DFT results

At the r²SCAN+D3(BJ) level, HRhS2 (space group Pmn21, No. 31) ((010) in-plane biaxial strain of +2%, no out-of-plane cell relaxation) shows a frequency of the lowest Γ-point optical mode (negative values denote imaginary frequencies) of 92.14 cm⁻¹. At the r²SCAN+D3(BJ) level, AuPS2 (space group Pm, No. 6) ((100) in-plane biaxial strain of +2%, no out-of-plane cell relaxation) shows a frequency of the lowest Γ-point optical mode (negative values denote imaginary frequencies) of 105.0 cm⁻¹.